Computed values

crystal; symmetry; case; theory; remark; result
Pt3In; I4/mmm; ε_[110] = +1.6%, uniaxial; HSE06; -; "density of states within about 0.2 eV of the Fermi level 0.531 states/eV per atom; mean Fermi velocity 5.090 10⁵ m/s; energy relative to the unstrained cell 0.980 meV/atom; uniaxial stress, positive in tension 1.059 GPa"
Zr6AlGaP; P-6; -; PBEsol; -; density of states within about 0.2 eV of the Fermi level 0.996 states/eV per atom
Ni2Ge; P63/mmc; -; LDA; -; density of states within about 0.2 eV of the Fermi level 0.607 states/eV per atom
HfTiBr6; P-31m; -; PBEsol; -; "density of states within about 0.2 eV of the Fermi level 0.730 states/eV per atom; spin polarisation near the Fermi level 84.23 %"
CdAg3; P63/mmc; +0.75% biaxial strain in the (0001) plane; HSE06; -; density of states within about 0.2 eV of the Fermi level 0.202 states/eV per atom
HfSn2Te6; -; 2D sheet; r2SCAN+rVV10; doubtful; density of states within about 0.2 eV of the Fermi level 0.325 states/eV per atom
IrRh4; I4/m; -; PBEsol+SOC; -; density of states within about 0.2 eV of the Fermi level 1.260 states/eV per atom
PtLi7; Fm-3m; -; PBEsol; -; density of states within about 0.2 eV of the Fermi level 0.344 states/eV per atom
Y5LiIn4; P4/mmm; -; r²SCAN; -; density of states within about 0.2 eV of the Fermi level 0.638 states/eV per atom
TaTiW4; C2/m; ε_[010] = -0.8%, uniaxial; PBEsol; -; "density of states within about 0.2 eV of the Fermi level 0.645 states/eV per atom; energy relative to the unstrained cell 1.142 meV/atom; uniaxial stress, positive in tension -2.779 GPa"
Pt2VTeSe5; Cm; -; optPBE-vdW; doubtful: it relaxed to a cell whose proportions differ from the given one's by over 8%; "density of states within about 0.2 eV of the Fermi level 0.265 states/eV per atom; spin polarisation near the Fermi level -6.96 %; largest spin moment on one atom 1.038 μB"
Hf2Zr2Al3; P6/mmm; (0001) in-plane biaxial strain of +2%; N12-SX; -; density of states within about 0.2 eV of the Fermi level 0.279 states/eV per atom
Ti2MoGe6; C222; -; WC; -; density of states within about 0.2 eV of the Fermi level 0.338 states/eV per atom
NbPt7; Fm-3m; -; r²SCAN; -; density of states within about 0.2 eV of the Fermi level 0.947 states/eV per atom
GaIn3N2Sb2; Pm; ε_[001] = +1.2%, uniaxial; PBEsol; doubtful: the average over energy may be far from the value at the Fermi level itself, and can even change the other way; density of states within about 0.2 eV of the Fermi level 0.296 states/eV per atom
TiRe2S4Se2; P3m1; at 1 GPa; vdW-DF3-opt2; -; density of states within about 0.2 eV of the Fermi level 0.611 states/eV per atom
Al4N3Sb; P-4m2; -; PBEsol; -; density of states within about 0.2 eV of the Fermi level 0.350 states/eV per atom
PdNb2S6; C2/m; +2% uniaxial strain along [010]; r2SCAN+rVV10; -; density of states within about 0.2 eV of the Fermi level 0.107 states/eV per atom
Sr3Zn; P4/mmm; -; HSE06; -; "density of states within about 0.2 eV of the Fermi level 0.619 states/eV per atom; mean Fermi velocity 5.450 10⁵ m/s"
Pd2B; Pnnm; -; PBEsol; -; density of states within about 0.2 eV of the Fermi level 0.269 states/eV per atom
Mn4VFeSi2N2; I422; -; PBEsol; doubtful; "density of states within about 0.2 eV of the Fermi level 0.891 states/eV per atom; spin polarisation near the Fermi level -31.99 %; largest spin moment on one atom 0.869 μB"
Co2Ga3; P-3m1; -; LDA; -; density of states within about 0.2 eV of the Fermi level 0.792 states/eV per atom
V2NiRh; Cmcm; ε_[100] = +3%, uniaxial; vdW-DF-cx; -; density of states within about 0.2 eV of the Fermi level 1.110 states/eV per atom
Sr2IrBiO6; P-1; -; PBEsol; not the ground state; "density of states within about 0.2 eV of the Fermi level 0.551 states/eV per atom; spin polarisation near the Fermi level -30.53 %; largest spin moment on one atom 0.532 μB"